Calculated properties

DD-PBE0 on HSE06 geometries run on alpha-quartz SiO2, Ir_i, charge +1, spin 1, about C2 symmetry, nucleus: Ir with 2 O at 2.08 Å, part of the defect and with the most spin (remark: transition-metal guests' couplings missed their lab check; much of the isotropic part may be the PAW potential's error; the PAW potential made test molecules' isotropic parts too large; the orbital term is left out, and may be large; the isotropic part lacks core polarization) finished: isotropic ¹⁹³Ir hyperfine coupling a = 397 MHz